PBEsol ΔSCF on r2SCAN+rVV10 geometries predicts that a C atom (in C2F4; bonded to 2 F and C, and to Si of the surface) of reacted C2F4 (turned into C2HF4O (with OH from the slab, on Si)) on α-cristobalite SiO2(101) with 4.9 single silanols per nm² (coverage 0.61 per nm²) (remark: its lab check passed, but had no case like this; other products may be lower) has a core-level C 1s binding energy (from the vacuum level of the adsorbate-free surface, calibrated to one measured line) of 294.73 eV.